Simulation summary

Within r²SCAN+rVV10, N2 adsorbed on bare Rh(111) (coverage 1.01 per nm², intact) is found to have a shortest bond from adsorbate N to surface Rh of 1.92 Å and a largest change in N-N bond length on adsorption of 0.017 Å.